First-principles data

Task: estimate the vdW-DF-cx result for AlAs4In4P (space group Imm2) (at 4.5 GPa).
Answer: computed band gap 0.46 eV

Task: estimate the HISS+SOC result for AlCuSr2 (space group R3m).
Answer: computed band gap 0.00 eV

Q: What does LAK give for Ba2Br6KTl (space group R3)?
A: The computed band gap is 4.58 eV.

Task: estimate the DFT (PBEsol) result for As2B3P2Sb (space group P3m1).
Answer: computed band gap 0.00 eV

Q: What does WC give for SSe3Zn4 (space group I-42m) (+2% uniaxial strain along [001], other dimensions held)?
A: The computed band gap is 1.22 eV.

Task: estimate the hybrid DFT (HSE06) result for BaCdEu4 (space group P4/mmm) (remark: doubtful: it relaxed to a cell whose proportions differ from the given one's by over 8%).
Answer: computed band gap 0.00 eV

Task: estimate the DFT (r2SCAN) result for L12-ordered CoNi3 (+0.8% biaxial strain in the (001) plane).
Answer: computed band gap 0.00 eV

Q: What does HSE12 give for Ca2NPSr (space group P4/mmm)?
A: The computed band gap is 1.46 eV.